Within r2SCAN meta-GGA, Ce₃Ga [Pm-3m] is found to have a pressure derivative of the highest mode frequency of 5.4 cm-1/GPa, a mode Grüneisen parameter γ of the highest optical phonon of 1.90, a lowest mode Grüneisen parameter γ_i, excluding modes below 50 cm-1 of -0.2 and a K_0 of 42 GPa.